When gaseous GaH2(NHtBu) (name: (tert-butylamido)dihydridogallium) is calculated with binary-encounter-Bethe (BEB) theory on G0W0 levels//ωB97X-D3(BJ) (remark: not checked against measurements), the E(σ_max) for electron-impact ionization is 74 eV.

When gaseous SeOF3 (name: trifluorooxoselenium) is calculated with binary-encounter-Bethe (BEB) theory on G0W0 levels//ωB97X-D3(BJ) (remark: not checked against measurements), the E(σ_max) for electron-impact ionization is 108 eV.

When gaseous ZnEt2(SMe2) (name: (dimethyl sulfide)diethylzinc) is calculated with binary-encounter-Bethe (BEB) theory on G0W0 levels//ωB97X-D3(BJ) (remark: not checked against measurements), the E(σ_max) for electron-impact ionization is 74 eV.

We ran binary-encounter-Bethe (BEB) theory on G0W0 levels//ωB97X-D3(BJ) on gaseous Si(OH)2(OEt) (name: ethoxodihydroxosilicon) (remark: not checked against measurements) and found that its E(σ_max) for electron-impact ionization is 82 eV.

We ran binary-encounter-Bethe (BEB) theory on G0W0 levels//ωB97X-D3(BJ) on gaseous AlH(OH2) (name: aquahydridoaluminium) (remark: not checked against measurements; a structure keeps a stray imaginary mode) and found that its E(σ_max) for electron-impact ionization is 50 eV.

When gaseous Si(vinyl)F2 (name: difluoro(vinyl)silicon) is calculated with binary-encounter-Bethe (BEB) theory on G0W0 levels//ωB97X-D3(BJ) (remark: not checked against measurements), the E(σ_max) for electron-impact ionization is 86 eV.

When gaseous Pb(OH) (name: hydroxolead) is calculated with binary-encounter-Bethe (BEB) theory on G0W0 levels//ωB97X-D3(BJ) (remark: not checked against measurements; too low, as an outer core shell is left out), the E(σ_max) for electron-impact ionization is 59 eV.

We ran binary-encounter-Bethe (BEB) theory on Hartree-Fock orbitals with an ωB97M-V threshold on gaseous S(OEt)2 (name: diethoxosulfur) (remark: not checked against measurements) and found that its E(σ_max) for electron-impact ionization is 80 eV.

When gaseous SiH(OH)3 (name: trihydroxysilane) is calculated with binary-encounter-Bethe (BEB) theory on G0W0 levels//ωB97X-D3(BJ) (remark: not checked against measurements), the E(σ_max) for electron-impact ionization is 88 eV.

When gaseous InEt2(hmds) (name: (bis(trimethylsilyl)amido)diethylindium (INCA-1)) is calculated with binary-encounter-Bethe (BEB) theory on G0W0 levels//ωB97X-D3(BJ) (remark: not checked against measurements), the E(σ_max) for electron-impact ionization is 70 eV.

When gaseous AlMe3(NMe3) (name: trimethyl(trimethylamine)aluminium) is calculated with binary-encounter-Bethe (BEB) theory on G0W0 levels//ωB97X-D3(BJ) (remark: not checked against measurements), the E(σ_max) for electron-impact ionization is 70 eV.

When gaseous Al(OH2) (name: aquaaluminium) is calculated with binary-encounter-Bethe (BEB) theory on G0W0 levels//ωB97X-D3(BJ) (remark: not checked against measurements; a structure keeps a stray imaginary mode), the E(σ_max) for electron-impact ionization is 42 eV.

When gaseous SiMe3(hfac) (name: (hexafluoroacetylacetonato)trimethylsilane) is calculated with binary-encounter-Bethe (BEB) theory on G0W0 levels//ωB97X-D3(BJ) (remark: not checked against measurements), the E(σ_max) for electron-impact ionization is 92 eV.

When gaseous NH2 (name: amino radical) is calculated with binary-encounter-Bethe (BEB) theory on G0W0 levels//ωB97X-D3(BJ) (remark: not checked against measurements), the E(σ_max) for electron-impact ionization is 82 eV.

We ran binary-encounter-Bethe (BEB) theory on G0W0 levels//ωB97X-D3(BJ) on gaseous SiMe3(CH2Ph) (name: (benzyl)trimethylsilane) (remark: not checked against measurements) and found that its E(σ_max) for electron-impact ionization is 70 eV.

We ran binary-encounter-Bethe (BEB) theory on G0W0 levels//ωB97X-D3(BJ) on gaseous IO (name: iodine monoxide) (remark: not checked against measurements) and found that its E(σ_max) for electron-impact ionization is 70 eV.

When gaseous BCl(AsH3) (name: (arsine)chloroboron) is calculated with binary-encounter-Bethe (BEB) theory on G0W0 levels//ωB97X-D3(BJ) (remark: not checked against measurements), the E(σ_max) for electron-impact ionization is 61 eV.

We ran binary-encounter-Bethe (BEB) theory on G0W0 levels//ωB97X-D3(BJ) on gaseous Ga(NMe3) (name: (trimethylamine)gallium) (remark: not checked against measurements) and found that its E(σ_max) for electron-impact ionization is 66 eV.

We ran binary-encounter-Bethe (BEB) theory on G0W0 levels//ωB97X-D3(BJ) on gaseous TeHI (name: hydridoiodotellurium) (remark: not checked against measurements) and found that its E(σ_max) for electron-impact ionization is 50 eV.

When gaseous InI2 (name: indium diiodide) is calculated with binary-encounter-Bethe (BEB) theory on G0W0 levels//ωB97X-D3(BJ) (remark: not checked against measurements), the E(σ_max) for electron-impact ionization is 55 eV.

When gaseous NC4H8 (name: the neutral radical of the pyrrolidino ligand) is calculated with binary-encounter-Bethe (BEB) theory on G0W0 levels//ωB97X-D3(BJ) (remark: not checked against measurements), the E(σ_max) for electron-impact ionization is 75 eV.

We ran binary-encounter-Bethe (BEB) theory on G0W0 levels//ωB97X-D3(BJ) on gaseous BiBr3 (name: bismuth tribromide) (remark: not checked against measurements) and found that its E(σ_max) for electron-impact ionization is 58 eV.

When gaseous SnCl3(OSiMe3) (name: trichloro(trimethylsiloxo)tin) is calculated with binary-encounter-Bethe (BEB) theory on G0W0 levels//ωB97X-D3(BJ) (remark: not checked against measurements), the E(σ_max) for electron-impact ionization is 70 eV.

When gaseous SrI2 (name: strontium diiodide) is calculated with binary-encounter-Bethe (BEB) theory on G0W0 levels//ωB97X-D3(BJ) (remark: not checked against measurements), the E(σ_max) for electron-impact ionization is 46 eV.

We ran binary-encounter-Bethe (BEB) theory on G0W0 levels//ωB97X-D3(BJ) on gaseous GaBr3 (name: gallium tribromide) (remark: not checked against measurements) and found that its E(σ_max) for electron-impact ionization is 64 eV.

We ran binary-encounter-Bethe (BEB) theory on G0W0 levels//ωB97X-D3(BJ) on gaseous cyclohexanone (remark: not checked against measurements) and found that its E(σ_max) for electron-impact ionization is 78 eV.

When gaseous BF3(NH3) (name: amminetrifluoroboron) is calculated with binary-encounter-Bethe (BEB) theory on G0W0 levels//ωB97X-D3(BJ) (remark: not checked against measurements), the E(σ_max) for electron-impact ionization is 106 eV.

When gaseous Ge2H6 (name: digermane) is calculated with binary-encounter-Bethe (BEB) theory on G0W0 levels//ωB97X-D3(BJ) (remark: not checked against measurements), the E(σ_max) for electron-impact ionization is 56 eV.

We ran binary-encounter-Bethe (BEB) theory on Hartree-Fock orbitals with an ωB97M-V threshold on gaseous SeMe(NHtBu) (name: (tert-butylamido)(methyl)selenium) (remark: not checked against measurements) and found that its E(σ_max) for electron-impact ionization is 72 eV.

When gaseous C6H6 (name: benzene) is calculated with binary-encounter-Bethe (BEB) theory on G0W0 levels//ωB97X-D3(BJ) (remark: not checked against measurements), the E(σ_max) for electron-impact ionization is 72 eV.

We ran binary-encounter-Bethe (BEB) theory on G0W0 levels//ωB97X-D3(BJ) on gaseous ZnCl(OSiH3) (name: chloro(siloxo)zinc) (remark: not checked against measurements) and found that its E(σ_max) for electron-impact ionization is 80 eV.

When gaseous Et2O (name: diethyl ether) is calculated with binary-encounter-Bethe (BEB) theory on G0W0 levels//ωB97X-D3(BJ) (remark: not checked against measurements), the E(σ_max) for electron-impact ionization is 78 eV.